Rb2LiIrF6 (Fm-3m), gap: HSE06, wavelength: 589, thickness: 500 by an independent-particle absorption spectrum (r2SCAN, shifted to HSE06's gap) => Abbe number (ν_d) 76.6
GaTaO4 (Cmmm), gap: HSE06, wavelength: 589, thickness: 500 by an independent-particle absorption spectrum (r2SCAN, shifted to HSE06's gap) => Abbe number (ν_d) 32.7